Task: estimate the rev-vdW-DF2//r2SCAN+rVV10 result for the removal of one surface atom as SF4(g) on single-layer MoS₂ with 5.7 adsorbed F atoms per nm² (1.40 nm² supercell) (remark: not checked against measurements; a rebuilt layer, which a real surface needn't reach; an upper bound; its electronic state is in doubt).
Answer: removal energy at the easiest site found, with any ligands taken from the surface 2.04 eV